Calculated properties

HoNb3O6 in Cm, No. 8, temperature: 300 / Boltzmann equation in PET-OMat, on a structure that the potential relaxed and DFT didn't / mean lattice thermal conductivity at 300 K by the Boltzmann equation in a learned potential 22.69 W/(m K) / lattice thermal conductivity in its best direction at 300 K by the Boltzmann equation in a learned potential 29.66 W/(m K) / lattice thermal conductivity in its worst direction at 300 K by the Boltzmann equation in a learned potential 9.99 W/(m K) / ratio of the best direction's lattice thermal conductivity to the worst's at 300 K by the Boltzmann equation in a learned potential 2.97 / mean lattice thermal conductivity with one isotope of each element at 300 K by the Boltzmann equation in a learned potential 22.72 W/(m K) / mean width of the phonons, as a share of their frequency, at 300 K by the Boltzmann equation in a learned potential 0.53 %
TaPtGa in F-43m / r2SCAN meta-GGA / lowest optical vibration at Γ 173 cm⁻¹ / highest vibration at Γ, without the longitudinal shift 201 cm⁻¹
SnBrF in Pnma / DD-r2SCANH with spin-orbit coupling / excess of the least direct gap over the band gap by DD-r2SCANH 0.08 eV
BiScO3 in R-3, No. 148 / HSE06 hybrid DFT / calculated band gap 3.17 eV
WOBr4 in I4, No. 79 / r2SCAN meta-GGA / net magnetic moment 0.00 μB/atom
cubic SrVO3 / DFT (PBEsol) / calculated band gap 0.00 eV
PuWO6 in R-3, No. 148 / r2SCAN+U, with HSE06's ε∞ / static dielectric constant 59.0
Ca2TiNbO6 in P21/c, No. 14 / r2SCAN+rVV10 / highest plasma frequency of any direction 3.32 eV
zircon-type ScAsO4 in I41/amd, (310) surface / r2SCAN meta-GGA / surface energy 0.86 J/m2
CaCu2O4 in I41/a / r2SCAN meta-GGA / formation energy -1.50 eV/atom
TiFe3 in Fm-3m / r2SCAN meta-GGA / largest atomic moment 2.70 μB / magnetisation 1.27 T / size of the spin polarisation at Fermi level 50 %
ZnHf2Zr3Ta2O16 in P1 / r2SCAN meta-GGA / bulk modulus 190 GPa
CaY3Te3I2 in P3m1, No. 156 / r2SCAN+rVV10 / volume 32.3 Å³/atom
YTc4Si2 in Cmmm, No. 65 / DFT (PBEsol) / net magnetic moment 0.00 μB/atom
Ra2TiO4 in P21/c, No. 14, temperature: 300 / Boltzmann equation in the hybrid HSE06 / mean lattice thermal conductivity in HSE06 at 300 K 0.87 W/(m K) / lattice thermal conductivity in its worst direction at 300 K by the Boltzmann equation in HSE06 0.75 W/(m K) / ratio of the best direction's lattice thermal conductivity to the worst's at 300 K by the Boltzmann equation in HSE06 1.42 / mean width of the phonons, as a share of their frequency, at 300 K by the Boltzmann equation in HSE06 7.01 % / share of the lattice thermal conductivity that is tunnelling between modes at 300 K by the Boltzmann equation in HSE06 36.79 %
Li3Mn3Sn2 in P-3m1, No. 164 / r2SCAN+DMFT at 600 K with a fixed double counting, paramagnetic, with an assumed rate for phonons / resistivity at 600 K by DMFT 273 μΩ cm / paramagnet's Seebeck coefficient at 600 K by DMFT 11 μV/K
TmOCl in R-3m / HSE06 hybrid DFT (remark: 4f levels left out) / calculated least direct gap 6.47 eV
CuGa2 in Fm-3m, No. 225 / r2SCAN meta-GGA / formation energy -0.10 eV/atom
NiSeS in Imma, No. 74 / r2SCAN+rVV10, at 300 K with vibrations / volume at 300 K with vibrations by r2SCAN 18.31 Å³ per atom
Li2HgSiTe4 in I-42m, No. 121, temperature: 600, bands: hse06, carriers: electrons, doping: 19 / AMSET without the carriers' screening of phonons (r2SCAN's bands fitted to HSE06's, with spin-orbit coupling) / mobility of electrons at 600 K by AMSET 61 cm²/(V s) / mobility of electrons at 600 K by AMSET along the second-best axis 72 cm²/(V s) / share of polar phonons in the pure crystal's scattering of electrons at 600 K 91 % / rate at which polar phonons scatter electrons in the pure crystal at 600 K 122.4 per ps / mobility with 10¹⁹ electrons per cm³ at 600 K by AMSET 55 cm²/(V s) / conductivity with 10¹⁹ electrons per cm³ at 600 K by AMSET 87 S/cm
Ti3B2C2 in R-3m, No. 166 / DFT (PBEsol) / shear modulus 226 GPa / Young's modulus 527 GPa
Li6TaSe4Br3 in R3, No. 146, temperature: 300, mass of: Ta, mass: 31.0 / Boltzmann equation in the hybrid HSE06, with Ta's mass set to 31 / mean lattice thermal conductivity at 300 K by the Boltzmann equation in HSE06, with one element's mass changed 2.83 W/(m K) / lattice thermal conductivity in its best direction at 300 K by the Boltzmann equation in HSE06, with one element's mass changed 2.86 W/(m K) / lattice thermal conductivity in its worst direction at 300 K by the Boltzmann equation in HSE06, with one element's mass changed 2.76 W/(m K) / ratio of the best direction's lattice thermal conductivity to the worst's at 300 K by the Boltzmann equation in HSE06, with one element's mass changed 1.04 / mean lattice thermal conductivity with one isotope of each element at 300 K by the Boltzmann equation in HSE06, with one element's mass changed 2.87 W/(m K) / mean width of the phonons, as a share of their frequency, at 300 K by the Boltzmann equation in HSE06, with one element's mass changed 3.02 %
La2BiSbO4Se2 in Amm2, No. 38 / r2SCAN meta-GGA / volume 19.0 Å³/atom
BeGe4Te5 in P3m1, (01-14) surface / r2SCAN+rVV10 / surface energy 0.41 J/m2